Q: What does DFT-PBEsol give for HfSc5Au8 (space group Cmmm)?
A: The energy of mixing from Sc3Au4 and Hf3Au4 in the I4/mmm structure is 21.79 meV/atom.

Task: estimate the r2SCAN+SOC result for Hf5ScAu8 (space group Amm2) (remark: doubtful: it includes the strain energy of another functional's geometry).
Answer: energy of mixing from Sc3Au4 and Hf3Au4 in the I4/mmm structure 29.78 meV/atom